Calculated properties

With LAK on r²SCAN geometries, we obtain for V-doped Ge (Fd-3m, 6.8×10²⁰ cm⁻³, 1.56 at.% substitutional V) (periodically repeated neutral dopants, lattice constants fixed at the undoped r2SCAN values, no SOC, L-point conduction band edge) (remark: the same calculation in HSE06 missed its lab check) a calculated doping-induced band gap change between the host-like band edges of 0.159 eV.

Calculations on wurtzite CdSe (P63mc) with I on 2.78% of the Se sites (4.9×10²⁰ cm⁻³) (periodic array of neutral dopants, at the undoped r2SCAN+rVV10 lattice, no spin-orbit coupling) with LAK on r²SCAN geometries (remark: the same calculation in HSE06 missed its lab check) yield a calculated doping-induced band gap change between the host-like band edges of 0.012 eV.

With r2SCAN meta-GGA, we obtain for ZnTe (F-43m) with Al on 3.12% of the Zn sites (5.6×10²⁰ cm⁻³) (periodic array of neutral dopants, at the undoped r2SCAN+rVV10 lattice, no spin-orbit coupling) (remark: the same calculation in HSE06 missed its lab check) a calculated doping-induced band gap change between the host-like band edges of -0.019 eV.

With HSE06 on r²SCAN geometries, we obtain for InP (F-43m) with Tl on 6.25% of the In sites (1.2×10²¹ cm⁻³) (periodic array of neutral dopants, at the undoped r2SCAN+rVV10 lattice, no spin-orbit coupling) (remark: this method missed its lab check) a calculated doping-induced band gap change between the host-like band edges of -0.110 eV.

Calculations on MgZnO₂ (Pmc21) with Si replacing 6.25% of the Mg atoms, i.e. 1.3×10²¹ Si atoms per cm³ (ordered alloy, periodic dopants in charge state q = 0, undoped lattice parameters from r2SCAN, w/o SOC) with LAK on r²SCAN geometries (remark: the same calculation in HSE06 missed its lab check) yield a calculated doping-induced band gap change between the host-like band edges of -0.113 eV.

Calculations on GaSb:Si (F-43m, N_Si = 5.5×10²⁰ cm⁻³, 3.12% of Ga sites) (ordered doping with neutral centers, lattice parameters constrained to undoped r2SCAN+rVV10 values, excluding spin-orbit coupling) with r2SCAN meta-GGA (remark: the same calculation in HSE06 missed its lab check) yield a calculated doping-induced band gap change between the host-like band edges of -0.030 eV.

Calculations on γ-InSe (R3m) doped with Zn on 3.12% of the In sites (5.3×10²⁰ cm⁻³) (bulk, neutral dopants in a periodic supercell, site with 3 Se and 1 In neighbors below the layer midplane (along z), pristine r2SCAN+rVV10 lattice constants, 3m site symmetry, SOC neglected) with LAK on r²SCAN+rVV10 geometries (remark: the same calculation in HSE06 missed its lab check; another form is close in energy, and other methods may prefer it) yield a calculated doping-induced band gap change between the host-like band edges of -0.051 eV.

With r2SCAN meta-GGA, we obtain for cubic SrTiO3 (Pm-3m) with Y on 12.5% of the Sr sites (2.1×10²¹ cm⁻³) (periodic array of neutral dopants, at the undoped r2SCAN lattice, no spin-orbit coupling) (remark: the same calculation in HSE06 missed its lab check; forms that distort the whole host were lower) a calculated doping-induced band gap change between the host-like band edges of 0.203 eV.

Calculations on cubic SiC (3C, F-43m) with 6.25% of the silicon atoms replaced by titanium (3.0×10²¹ cm⁻³) (periodic dopants in charge state q = 0, undoped lattice parameters from r2SCAN, w/o SOC) with TASK on r²SCAN geometries (remark: the same calculation in HSE06 missed its lab check) yield a calculated doping-induced band gap change between the host-like band edges of 0.230 eV.

With HSE06 on r²SCAN geometries, we obtain for MgZnO₂ (Pmc21) with Al replacing 6.25% of the Mg atoms, i.e. 1.3×10²¹ Al atoms per cm³ (ordered alloy, periodic dopants in charge state q = 0, undoped lattice parameters from r2SCAN, w/o SOC) (remark: this method missed its lab check) a calculated doping-induced band gap change between the host-like band edges of -0.187 eV.

With HSE06 on r²SCAN geometries, we obtain for selenium-doped P6₃mc InN with 2.78% substitution on the nitrogen sublattice (8.9×10²⁰ dopant atoms/cm³) (periodic dopants in charge state q = 0, undoped lattice parameters from r2SCAN, w/o SOC) (remark: this method missed its lab check) a calculated doping-induced band gap change between the host-like band edges of -0.044 eV.

Calculations on Cd-doped 4H-SiC (P6₃mc, 1.56% of C sites substituted, 7.6×10²⁰ cm⁻³) (neutral impurity under periodic boundary conditions, hexagonal-layer site surrounded by 4 Si, site-symmetry group 3m, cell held at the undoped r2SCAN lattice, without spin-orbit coupling) with HSE06 on r²SCAN geometries (remark: not checked against measurements; other states lie between the host-like edges) yield a calculated doping-induced band gap change between the host-like band edges of 0.157 eV and a calculated HOMO–LUMO gap of the doped supercell over the sampled k-points of 0.683 eV.

Calculations on 2H-WSe2 (P63/mmc) with V on 12.5% of the W sites (2.0×10²¹ cm⁻³) (bulk layered crystal, periodic array of neutral dopants, at the undoped r2SCAN+rVV10 lattice, no spin-orbit coupling) with TASK on r²SCAN+rVV10 geometries (remark: the same calculation in HSE06 missed its lab check) yield a calculated doping-induced band gap change between the host-like band edges of -0.169 eV.

Calculations on ZnSe:I (F-43m, N_I = 3.4×10²⁰ cm⁻³, 1.56% of Se sites) (periodic dopants in charge state q = 0, undoped lattice parameters from r2SCAN, w/o SOC) with LAK on r²SCAN geometries (remark: the same calculation in HSE06 missed its lab check) yield a calculated doping-induced band gap change between the host-like band edges of 0.007 eV.

With LAK on r²SCAN geometries, we obtain for heavily oxygen-doped AlAs (F-43m, 1.4×10²¹ dopant atoms/cm³ on 6.25% of the arsenic sites) (periodically repeated neutral impurity with 3m point symmetry, at the pure host's r2SCAN lattice constants, SOC not included) (remark: not checked against measurements; other states lie between the host-like edges) a calculated doping-induced band gap change between the host-like band edges of 0.146 eV.

Calculations on La-doped InGaZnO₄ (R3m, 11.1% of In sites substituted, 1.4×10²¹ cm⁻³) (Ga/Zn layer-ordered crystal, periodic neutral dopants, pristine r2SCAN cell, no SOC) with r2SCAN meta-GGA (remark: the same calculation in HSE06 missed its lab check) yield a calculated doping-induced band gap change between the host-like band edges of 0.159 eV.